Simulation summary

Crystal & Symmetry & System & Theory & Calculated VBM–CBM gap [eV] \\
\hline
Hf1 N6 Zr5 & C2/m & [001] axis strained by +1.5%, remaining dimensions unchanged & DFT (PBE) & 0.0 \\
NaH (sodium hydride) & Fm-3m & - & DFT-LDA & 3.4 \\
C1 O8 Si3 & C2 & under biaxial strain of +0.75% in the (001) plane & PBE0@PBE & 8.6 \\
ordered W0.5Mo0.5Co3 & P-6m2 & - & DFT-LDA & 0.0 \\